Computed values

An atomically thin sheet of Sn₂STe was studied in DFT-PBEsol, where its ionization potential equals 4.20 eV. Within DFT-r2SCAN, Mo₂MnKO₈ (#12) is found to have a largest on-site spin moment of 3.690 μ_B. Within DFT-r2SCAN, ZrV3O8 (P-4m2) is found to have an average DOS within approximately ±0.4 eV of the Fermi level of 0.445 states/eV per atom, a spin polarization around the Fermi energy of 99.94 % and a largest on-site spin moment of 1.126 μ_B. Within DFT-PBEsol, Cd₃SSe₂ (#8) (-1% [001] uniaxial strain) is found to have a calculated Eg of 0.65 eV. NbZrBaKO₆ (#216) ((001) plane strained biaxially by +1.6%, remaining dimensions unchanged) was studied in SCAN, where its electron band mass equals 0.53 m₀. Within rev-vdW-DF2, Sc₂GeSb₂S₇ (#164) is found to have a ρ of 3.901 g/cm³, a mean distance to the closest neighbouring atom of 2.634 angstrom, a length of lattice vector a of 3.807 angstrom, a c-axis lattice parameter of 21.38 angstrom and a mean distance between the S site and its first-shell neighbors of 2.700 angstrom. SiGe (Cm) (on the lattice of SiSn) was studied in DFT-PBEsol (remark: doubtful), where its average DOS within approximately ±0.2 eV of the Fermi level equals 0.046 states/eV per atom. Within PET-MAD-S 1.6 (machine-learned potential), MoCaSr₂O₆ (#225) is found to have a single-crystal elastic constant C11 of 262.7 GPa, a single-crystal elastic constant C12 of 56.89 GPa and a single-crystal elastic constant C44 of -0.65 GPa. Within DFT-PBEsol, Ge₅Se₂Te₃ (#166) (at a pressure of 1.5 GPa) is found to have an average volume per atom of 23.4 Å³/atom. Within DFT-r2SCAN, AlGa₅Sb₆ (#156) (at a pressure of 6 GPa) is found to have a length of lattice vector a of 4.219 angstrom, a c-axis lattice parameter of 20.61 angstrom, a ρ of 5.782 g/cm³, a mean distance to the closest neighbouring atom of 2.578 angstrom, a shortest Sb nearest-neighbour distance of 2.573 angstrom and a maximum distance from Sb to its first-shell neighbors of 2.596 angstrom. Within DFT-PBEsol, ReCsS₄ (#141) is found to have a calculated Eg^dir of 0.984 eV. t-Te (+0.75% [112̄0] uniaxial strain) was studied in PBE+D3(BJ), where its strain energy equals 0.183 meV atom⁻¹ and its longitudinal stress in uniaxial tension (+) or compression (−) equals 0.242 GPa. C14 Laves phase Fe₂Nb (#194) (-1% biaxial strain parallel to (0001)) was studied in MEAM (force field), where its strain energy equals 2.234 meV atom⁻¹ and its mean in-plane stress (negative in compression) equals -2.683 GPa. Within DFT (LDA), Ge₂Sb₂S₅ (#164) is found to have a formation energy of -0.32 eV/atom. Within DFT-PBEsol, TiVO4 (Pnc2) (-3.6% biaxial strain in the (100) plane) is found to have a net magnetization of 0.17 μB per atom. Within DFT-PBEsol, K2ZrMoO6 (P4/mmm) (at 8 GPa) is found to have an average volume per atom of 12.6 Å³/atom.